DFT results

[HSE06+D3] CS14 [R-3m, No. 166], P = 0.5 GPa: lowest optical phonon at the zone centre (negative if imaginary) = 29.55 cm⁻¹
[MACE-MPA-0 (machine-learned potential)] Mg2GeO4 [I-42d]: lowest optical phonon at the zone centre (negative if imaginary) = 109.7 cm⁻¹